Computed values

Crystal, Symmetry, Case, Functional, Remark, Result
AuZr₂(100) surface, "I4/mmm, #139", slab thickness = 8.3 Å, PBE, -, average DOS within approximately ±0.2 eV of the Fermi level 1.065 states/eV per atom
AlTi, "C2/m, #12", -, PBE, -, average DOS within approximately ±0.2 eV of the Fermi level 0.662 states/eV per atom; mean carrier speed at the Fermi energy 3.229 10⁵ m/s
AuCuSn2, Pnnm, "(001) surface, 6.6 Å film", PBE, doubtful, average DOS within approximately ±0.2 eV of the Fermi level 0.704 states/eV per atom
Al₄ZnNi(100) surface, "I422, #97", slab thickness = 6.0 Å, LDA, -, average DOS within approximately ±0.2 eV of the Fermi level 0.410 states/eV per atom
Cu₂Ni(010) surface, "Immm, #71", slab thickness = 3.6 Å, PBE, doubtful, average DOS within approximately ±0.2 eV of the Fermi level 0.902 states/eV per atom
InAu₃(100) surface, "Pmmn, #59", slab thickness = 4.7 Å, PBE, -, average DOS within approximately ±0.2 eV of the Fermi level 0.293 states/eV per atom
HfTiCN, "R3m, #160", -, PBE, -, average DOS within approximately ±0.2 eV of the Fermi level 0.311 states/eV per atom; mean carrier speed at the Fermi energy 6.405 10⁵ m/s
In, -, "(001) slab, ≈13 Å thick, In → Ti substitution at the outermost In sites", PBEsol, doubtful, average DOS within approximately ±0.2 eV of the Fermi level 1.272 states/eV per atom
Al2Cu, P-3m1, -, PBEsol, -, average DOS within approximately ±0.2 eV of the Fermi level 0.230 states/eV per atom; mean carrier speed at the Fermi energy 10.40 10⁵ m/s
SnPd₂Li, -, "(110) slab, ≈9 Å thick, Sn → Ga substitution at the outermost Sn sites", AM05, doubtful, average DOS within approximately ±0.2 eV of the Fermi level 0.409 states/eV per atom
cubic VC, -, -, PBE, -, average DOS within approximately ±0.2 eV of the Fermi level 0.567 states/eV per atom; mean carrier speed at the Fermi energy 4.649 10⁵ m/s
In3Te4, R-3m, "sheet, 2 layers", PBE, -, average DOS within approximately ±0.2 eV of the Fermi level 0.220 states/eV per atom
CoMnSb₄, "P2/m, #10", -, PBE, -, average DOS within approximately ±0.2 eV of the Fermi level 0.416 states/eV per atom; DOS spin polarization near EF -39.40 %; largest on-site spin moment 2.584 μB
TiNb₂HfC₄(010) surface, "C2/m, #12", slab thickness = 6.3 Å, optB88-vdW, -, average DOS within approximately ±0.2 eV of the Fermi level 0.491 states/eV per atom
TlInBi2, Pmma, "(100) surface, 9.7 Å film", revPBE, doubtful, average DOS within approximately ±0.2 eV of the Fermi level 0.396 states/eV per atom
CuCoSi₄(112̄0) surface, "R3̄m, #166", slab thickness = 7.7 Å, PBE, doubtful, average DOS within approximately ±0.2 eV of the Fermi level 0.322 states/eV per atom
LiAg, P63/mmc, "(10-10) surface, 10.2 Å film", PW91, -, average DOS within approximately ±0.2 eV of the Fermi level 0.351 states/eV per atom
Pd₂CaSi₂, "I4/mmm, #139", -, PBE+D2, -, average DOS within approximately ±0.2 eV of the Fermi level 0.517 states/eV per atom
hexagonal MoP(112̄0) surface, -, slab thickness = 11.2 Å, PBE, -, average DOS within approximately ±0.2 eV of the Fermi level 0.724 states/eV per atom
Fe₂O₃(0001) surface, "R3̄c, #167", slab thickness = 8.8 Å, r2SCAN, -, average DOS within approximately ±0.2 eV of the Fermi level 0.626 states/eV per atom; DOS spin polarization near EF 12.89 %; largest on-site spin moment 3.726 μB
Mo, -, "(111) slab, ≈13 Å thick, Mo → Au substitution at the outermost Mo sites", MS2, -, average DOS within approximately ±0.2 eV of the Fermi level 0.663 states/eV per atom
AlGaNiRu(110) surface, "P4mm, #99", slab thickness = 4.2 Å, PBE, -, average DOS within approximately ±0.2 eV of the Fermi level 0.824 states/eV per atom
InNiAg(100) surface, "I4mm, #107", slab thickness = 9.4 Å, RPBE, -, average DOS within approximately ±0.2 eV of the Fermi level 0.626 states/eV per atom
TiSi(100) surface, "Cmmm, #65", slab thickness = 7.2 Å, PBE, -, average DOS within approximately ±0.2 eV of the Fermi level 0.700 states/eV per atom
CsCl-type AgSc(110) surface, -, slab thickness = 12.0 Å, PW91, -, average DOS within approximately ±0.2 eV of the Fermi level 1.006 states/eV per atom
Ni₃CoFe₂, "C2, #5", -, PBE, -, average DOS within approximately ±0.2 eV of the Fermi level 0.952 states/eV per atom; DOS spin polarization near EF -66.44 %; largest on-site spin moment 2.689 μB
YP(001) surface, "Fm3̄m, #225", slab thickness = 22.4 Å, PBE, -, average DOS within approximately ±0.2 eV of the Fermi level 0.098 states/eV per atom
MnCoPdNi, Pmm2, -, PBEsol, doubtful, average DOS within approximately ±0.2 eV of the Fermi level 0.863 states/eV per atom
IrRu, "R3̄m, #166", -, PBEsol, -, average DOS within approximately ±0.2 eV of the Fermi level 0.879 states/eV per atom; mean carrier speed at the Fermi energy 7.093 10⁵ m/s
rutile VO2, P42/mnm, -, PBEsol+U, -, average DOS within approximately ±0.2 eV of the Fermi level 0.548 states/eV per atom; DOS spin polarization near EF 100 %; largest on-site spin moment 1.179 μB
D0a Ni₃Nb(100) surface, -, slab thickness = 6.3 Å, PBEsol, -, average DOS within approximately ±0.2 eV of the Fermi level 0.510 states/eV per atom
murashkoite (FeP), -, "(100) surface plane, slab thickness = 10.2 Å", r2SCAN, not the ground state, average DOS within approximately ±0.2 eV of the Fermi level 0.581 states/eV per atom; DOS spin polarization near EF -50.19 %; largest on-site spin moment 1.871 μB